Computed values

Within DFT-r2SCAN, UMoB4 (uranium molybdenum boride) in Cmmm is found to have an unscreened plasma frequency of 1.79 eV, a Fermi velocity v_F (rms) of 1.77 ×10⁵ m/s, a resistivity–mean free path product (ρλ) of 29.1 ×10⁻¹⁶ Ω m², a lowest plasma frequency ω_p of 1.66 eV, a maximum plasma energy ħω_p of 1.91 eV and a ρλ product along the best axis of 24.9 ×10⁻¹⁶ Ω m².
Within DFT-r2SCAN, PdTi3Te6 (palladium titanium telluride) in R-3 is found to have an unscreened plasma frequency of 2.39 eV, a Fermi velocity v_F (rms) of 3.41 ×10⁵ m/s, a resistivity–mean free path product (ρλ) of 31.4 ×10⁻¹⁶ Ω m², a lowest plasma frequency ω_p of 2.26 eV, a maximum plasma energy ħω_p of 2.45 eV and a ρλ product along the best axis of 30.5 ×10⁻¹⁶ Ω m².
Within DFT-r2SCAN, BaSr4 intermetallic in C2/m is found to have an unscreened plasma frequency of 1.86 eV, a Fermi velocity v_F (rms) of 3.68 ×10⁵ m/s, a resistivity–mean free path product (ρλ) of 56.6 ×10⁻¹⁶ Ω m², a lowest plasma frequency ω_p of 1.58 eV, a maximum plasma energy ħω_p of 2.17 eV and a ρλ product along the best axis of 40.9 ×10⁻¹⁶ Ω m².
ScB9N in R-3m was studied in DFT-r2SCAN, where its unscreened plasma frequency equals 2.19 eV, its Fermi velocity v_F (rms) equals 4.15 ×10⁵ m/s, its resistivity–mean free path product (ρλ) equals 46.0 ×10⁻¹⁶ Ω m², its lowest plasma frequency ω_p equals 1.79 eV, its maximum plasma energy ħω_p equals 2.36 eV and its ρλ product along the best axis equals 42.4 ×10⁻¹⁶ Ω m².
Within DFT-r2SCAN, ZrTa2C2 (zirconium tantalum carbide) in Immm is found to have an unscreened plasma frequency of 4.39 eV, a Fermi velocity v_F (rms) of 5.91 ×10⁵ m/s, a resistivity–mean free path product (ρλ) of 15.8 ×10⁻¹⁶ Ω m², a lowest plasma frequency ω_p of 3.10 eV, a maximum plasma energy ħω_p of 5.23 eV and a ρλ product along the best axis of 12.4 ×10⁻¹⁶ Ω m².
Within DFT-r2SCAN, Zr4GeC2Bi in P-6m2 is found to have an unscreened plasma frequency of 5.07 eV, a Fermi velocity v_F (rms) of 6.16 ×10⁵ m/s, a resistivity–mean free path product (ρλ) of 12.4 ×10⁻¹⁶ Ω m², a lowest plasma frequency ω_p of 2.72 eV, a maximum plasma energy ħω_p of 5.90 eV and a ρλ product along the best axis of 9.28 ×10⁻¹⁶ Ω m².
Within DFT-r2SCAN, MgPd2In in Cmcm is found to have an unscreened plasma frequency of 6.92 eV, a Fermi velocity v_F (rms) of 9.45 ×10⁵ m/s, a resistivity–mean free path product (ρλ) of 10.1 ×10⁻¹⁶ Ω m², a lowest plasma frequency ω_p of 6.79 eV, a maximum plasma energy ħω_p of 7.16 eV and a ρλ product along the best axis of 9.30 ×10⁻¹⁶ Ω m².
K3NaU2S6 (potassium sodium uranium sulfide) in C2/m was studied in r²SCAN+rVV10, where its unscreened plasma frequency equals 0.35 eV, its Fermi velocity v_F (rms) equals 1.09 ×10⁵ m/s, its resistivity–mean free path product (ρλ) equals 451 ×10⁻¹⁶ Ω m², its lowest plasma frequency ω_p equals 0.07 eV, its maximum plasma energy ħω_p equals 0.46 eV and its ρλ product along the best axis equals 270 ×10⁻¹⁶ Ω m².